According to optB86b-vdW, rock-salt HfC [Fm-3m, No. 225] has a formation enthalpy of -1.03 eV per atom. Experimentally, it has a formation enthalpy of -225.9 kJ/mol (cubic, 298 K).